We ran r2SCAN+rVV10 on La2 Pd2 Te1 (P4/mbm) and found that its ħω_p is 3.00 eV, its RMS Fermi velocity is 5.24 ×10⁵ m/s, its resistivity–mean free path product (ρλ) is 29.7 ×10⁻¹⁶ Ω m², its smallest intraband plasma frequency is 2.73 eV, its ħω_p (max) is 3.12 eV and its resistivity–mean free path product along the best axis is 27.4 ×10⁻¹⁶ Ω m². When As1 Ge2 Ni8 (C2/m) is calculated with r2SCAN, the ħω_p is 3.70 eV, the RMS Fermi velocity is 3.27 ×10⁵ m/s, the resistivity–mean free path product (ρλ) is 12.5 ×10⁻¹⁶ Ω m², the smallest intraband plasma frequency is 2.92 eV, the ħω_p (max) is 4.22 eV and the resistivity–mean free path product along the best axis is 10.1 ×10⁻¹⁶ Ω m². We ran r2SCAN on Au1 Ca1 La1 Pt1 (Amm2) and found that its ħω_p is 3.99 eV, its RMS Fermi velocity is 4.92 ×10⁵ m/s, its resistivity–mean free path product (ρλ) is 16.2 ×10⁻¹⁶ Ω m², its smallest intraband plasma frequency is 3.24 eV, its ħω_p (max) is 4.40 eV and its resistivity–mean free path product along the best axis is 14.0 ×10⁻¹⁶ Ω m². When Ge1 La3 Sb1 (Cmcm) is calculated with r2SCAN+rVV10, the ħω_p is 2.32 eV, the RMS Fermi velocity is 3.08 ×10⁵ m/s, the resistivity–mean free path product (ρλ) is 30.6 ×10⁻¹⁶ Ω m², the smallest intraband plasma frequency is 1.94 eV, the ħω_p (max) is 2.71 eV and the resistivity–mean free path product along the best axis is 23.4 ×10⁻¹⁶ Ω m². When Ag4 Ba2 Ga1 Zn3 (P-4m2) is calculated with r2SCAN, the ħω_p is 3.89 eV, the RMS Fermi velocity is 5.15 ×10⁵ m/s, the resistivity–mean free path product (ρλ) is 18.4 ×10⁻¹⁶ Ω m², the smallest intraband plasma frequency is 3.29 eV, the ħω_p (max) is 4.17 eV and the resistivity–mean free path product along the best axis is 16.1 ×10⁻¹⁶ Ω m². When Ni1 Se6 Zr2 (C2/m) is calculated with r2SCAN+rVV10, the ħω_p is 2.16 eV, the RMS Fermi velocity is 3.12 ×10⁵ m/s, the resistivity–mean free path product (ρλ) is 35.4 ×10⁻¹⁶ Ω m², the smallest intraband plasma frequency is 0.39 eV, the ħω_p (max) is 2.86 eV and the resistivity–mean free path product along the best axis is 20.6 ×10⁻¹⁶ Ω m². We ran r2SCAN on Fe8 La3 Mg1 (R3m) and found that its ħω_p is 2.10 eV, its RMS Fermi velocity is 1.97 ×10⁵ m/s, its resistivity–mean free path product (ρλ) is 26.4 ×10⁻¹⁶ Ω m², its smallest intraband plasma frequency is 1.82 eV, its ħω_p (max) is 2.23 eV and its resistivity–mean free path product along the best axis is 23.6 ×10⁻¹⁶ Ω m². When Al1 Ga3 Sc5 (P6$_3$/mcm) is calculated with r2SCAN, the ħω_p is 1.98 eV, the RMS Fermi velocity is 2.31 ×10⁵ m/s, the resistivity–mean free path product (ρλ) is 31.9 ×10⁻¹⁶ Ω m², the smallest intraband plasma frequency is 1.71 eV, the ħω_p (max) is 2.43 eV and the resistivity–mean free path product along the best axis is 21.5 ×10⁻¹⁶ Ω m². When Pd1 S2 Sc6 Se3 (C2/m) is calculated with r2SCAN, the ħω_p is 2.55 eV, the RMS Fermi velocity is 3.17 ×10⁵ m/s, the resistivity–mean free path product (ρλ) is 25.5 ×10⁻¹⁶ Ω m², the smallest intraband plasma frequency is 1.98 eV, the ħω_p (max) is 2.96 eV and the resistivity–mean free path product along the best axis is 20.0 ×10⁻¹⁶ Ω m². We ran r2SCAN on Pd2 Sc3 (P4/mmm) and found that its ħω_p is 3.97 eV, its RMS Fermi velocity is 4.18 ×10⁵ m/s, its resistivity–mean free path product (ρλ) is 14.8 ×10⁻¹⁶ Ω m², its smallest intraband plasma frequency is 1.09 eV, its ħω_p (max) is 4.79 eV and its resistivity–mean free path product along the best axis is 10.3 ×10⁻¹⁶ Ω m². We ran r2SCAN on Ca1 Li1 N1 Sn1 (I4mm) and found that its ħω_p is 4.93 eV, its RMS Fermi velocity is 8.48 ×10⁵ m/s, its resistivity–mean free path product (ρλ) is 18.5 ×10⁻¹⁶ Ω m², its smallest intraband plasma frequency is 2.12 eV, its ħω_p (max) is 5.85 eV and its resistivity–mean free path product along the best axis is 13.5 ×10⁻¹⁶ Ω m². We ran r2SCAN on MgRu2Zn (P4mm) and found that its ħω_p is 2.55 eV, its RMS Fermi velocity is 3.66 ×10⁵ m/s, its resistivity–mean free path product (ρλ) is 36.5 ×10⁻¹⁶ Ω m², its smallest intraband plasma frequency is 1.59 eV, its ħω_p (max) is 2.91 eV and its resistivity–mean free path product along the best axis is 27.7 ×10⁻¹⁶ Ω m². We ran r2SCAN on Nb1 O4 Zr1 (I4$_1$md) and found that its ħω_p is 1.50 eV, its RMS Fermi velocity is 1.70 ×10⁵ m/s, its resistivity–mean free path product (ρλ) is 39.7 ×10⁻¹⁶ Ω m², its smallest intraband plasma frequency is 1.42 eV, its ħω_p (max) is 1.65 eV and its resistivity–mean free path product along the best axis is 30.1 ×10⁻¹⁶ Ω m². We ran r2SCAN+rVV10 on Au1 La1 Sb2 (I4/mmm) and found that its ħω_p is 4.44 eV, its RMS Fermi velocity is 9.40 ×10⁵ m/s, its resistivity–mean free path product (ρλ) is 26.1 ×10⁻¹⁶ Ω m², its smallest intraband plasma frequency is 1.42 eV, its ħω_p (max) is 5.34 eV and its resistivity–mean free path product along the best axis is 18.4 ×10⁻¹⁶ Ω m². We ran r2SCAN on Co2 Ge2 Y1 (P4/nmm) and found that its ħω_p is 2.70 eV, its RMS Fermi velocity is 2.70 ×10⁵ m/s, its resistivity–mean free path product (ρλ) is 20.3 ×10⁻¹⁶ Ω m², its smallest intraband plasma frequency is 1.59 eV, its ħω_p (max) is 3.11 eV and its resistivity–mean free path product along the best axis is 15.9 ×10⁻¹⁶ Ω m². We ran r2SCAN on Co1 Nb1 Ni6 (C2/m) and found that its ħω_p is 3.11 eV, its RMS Fermi velocity is 2.29 ×10⁵ m/s, its resistivity–mean free path product (ρλ) is 14.0 ×10⁻¹⁶ Ω m², its smallest intraband plasma frequency is 2.71 eV, its ħω_p (max) is 3.55 eV and its resistivity–mean free path product along the best axis is 10.8 ×10⁻¹⁶ Ω m².